Task: estimate the r²SCAN result for Ir1 O4 Sc1 (P2₁/c, No. 14).
Answer: number of 3d electrons per scandium atom in filled states 1.1, DOS-weighted average of E − E_VBM over occupied Sc 3d states -3.77 eV, number of 5d electrons per iridium atom in filled states 6.4, DOS-weighted average of E − E_VBM over occupied Ir 5d states -4.15 eV, number of 2p electrons per oxygen atom in filled states 4.9 and DOS-weighted average of E − E_VBM over occupied O 2p states -3.81 eV

Task: estimate the r²SCAN result for LaYMgGa (F-43m).
Answer: calculated bandgap energy 0.00 eV

Q: What does r²SCAN give for TbRuB2 (Pnma)?
A: The dip position in the reflection spectrum is 450 nm and the reflectivity at the dip is 42 %.

Q: What does r2SCAN+rVV10 shifted to the HSE06 gap give for Cs2CeSc2S6 (C2/m)?
A: The refractive index in the long-wavelength limit is 2.24, the high-frequency dielectric constant ε_∞ is 5.01, the real part of the complex refractive index at 589 nm is 2.40, the long-wavelength Δn is 0.193, the Δn at 589 nm is 0.288 and the threshold energy for direct absorption of 1 per micrometer is 2.82 eV.

Q: What does r²SCAN give for α-Zr₂O(PO₄)₂?
A: The bulk modulus divided by modulus of rigidity is 1.74, the compressional wave velocity is 6.41 km/s, the transverse speed of sound is 3.65 km/s, the mean acoustic wave velocity is 4.06 km/s, the characteristic Debye temperature Θ is 510 K and the minimum phonon thermal conductivity is 1.4 W m⁻¹ K⁻¹.

Task: estimate the r²SCAN result for Ge1 O6 Rh1 Sb1 (P3̄1c, No. 163).
Answer: elastic modulus c11 421 GPa, elastic modulus c12 172 GPa, elastic modulus c13 138 GPa, elastic modulus c33 262 GPa, elastic modulus c44 137 GPa and elastic modulus c15 26.8 GPa

Q: What does r²SCAN give for Hf1 Zr2 (Cmcm, No. 63)?
A: The calculated band-gap energy (incl. SOC) is 0.00 eV.
Experimentally, Hf1 Zr2 (phase not stated) has a band gap of 0 eV (a metal, no gap).

Q: What does r²SCAN give for Ag3 O12 Pd4 Y1 (Im3̄, No. 204)?
A: The highest nuclear quadrupole resonance frequency of oxygen is 2.47 MHz.

Task: estimate the r2SCAN+rVV10 result for Ag5 Cl12 Mg1 (C2/m, No. 12).
Answer: shortest Ag–Cl bond length 2.42 angstrom and shortest Mg–Cl bond length 2.44 angstrom

Task: estimate the r2SCAN+rVV10 result for Pd1 S4 Se2 Ta2 (C2/m, No. 12).
Answer: mean Pd Bader volume 17.8 Å³, mean Ta Bader volume 12.1 Å³, mean Se Bader volume 25.4 Å³ and mean S Bader volume 22.7 Å³

Q: What does r²SCAN give for Ca1 Hf1 O3 (P4/mbm, No. 127)?
A: The Hf quadrupolar coupling constant C_Q (absolute value) is 292 MHz and the highest nuclear quadrupole resonance frequency of hafnium is 62.5 MHz.

Q: What does r²SCAN give for Ag2 La2 Mg1 (P4/mbm, No. 127)?
A: The bulk elastic modulus is 52 GPa.

Task: estimate the r²SCAN result for Ge2 Pt1 Si1 Sr1 (I4mm, No. 107).
Answer: worst-axis resistivity scaling figure of merit ρ_0 × λ 18.1 ×10⁻¹⁶ Ω m²

Q: What does r2SCAN+U give for NiMn2V3(PO4)6 (R3)?
A: The E_above_hull is 22 meV/atom and the volumetric mass density is 3.41 g/cm³.

Task: estimate the r²SCAN result for B6 Ba7 Ge1 O18 (R3̄, No. 148).
Answer: hydrostatic pressure coefficient of the energy gap 74.8 meV/GPa, calculated volumetric deformation potential of the energy gap -5.34 eV, calculated derivative of the smallest direct gap with respect to ln V -5.65 eV and bulk modulus (K) 71.4 GPa

Q: What does r2SCAN+rVV10 give for Se1 Sn1 (I4mm, No. 107)?
A: The energy separation ΔE to the next valence band is 2.31 eV.

Q: What does r2SCAN+rVV10 give for In2 S5 Te1 (P1, No. 1)?
A: The energy separation ΔE to the next valence band is 0.12 eV.

Task: estimate the r²SCAN result for Ga1 Te1 Zr1 (P4/nmm, No. 129).
Answer: elastic shear modulus 57.7 GPa, modulus of elasticity 142 GPa, Poisson's ratio ν 0.23, volumetric mass density 7.26 g/cm³, bulk modulus (K) 86.0 GPa and A_U 0.63

Task: estimate the r2SCAN+rVV10 result for Cs3 Nb1 S3 Te1 (R3m, No. 160).
Answer: n-type DOS effective mass 2.2 mₑ, effective conduction band density of states (300 K) 8.2e+19 per cm³, energy separation to the next conduction band 0.00 eV, effective mass (holes) 22 mₑ, hole density-of-states effective mass 24 mₑ and VB effective density of states at 300 K 3e+21 per cm³

Q: What does r²SCAN give for Au8 Sb2 Sn1 (P1̄, No. 2)?
A: The shortest Au–Sb bond length is 2.72 angstrom, the first-neighbor distance r(Au–Au) is 2.75 angstrom and the shortest Au–Sn bond length is 2.83 angstrom.

Q: What does r²SCAN give for Ni15 Y2 Zn2 (R3̄m, No. 166)?
A: The elastic modulus c11 is 273 GPa, the elastic modulus c12 is 123 GPa, the elastic modulus c13 is 102 GPa, the elastic modulus c33 is 315 GPa, the elastic modulus c44 is 67.2 GPa and the elastic modulus c14 is -3.5 GPa.

Task: estimate the HSE result for CoRh2Se4 (C2/m).
Answer: calculated minimum direct energy gap 0.68 eV

Task: estimate the r²SCAN result for Mg2 Sc3 Zr3 (Immm, No. 71).
Answer: orbital-resolved DOS at E_F for Sc 3d (eV⁻¹ per Sc atom) 0.47 and orbital-resolved DOS at E_F for Zr 4d (eV⁻¹ per Zr atom) 0.73

Task: estimate the r²SCAN result for La4Mg5 (I4/mmm).
Answer: bulk modulus (K) 28.7 GPa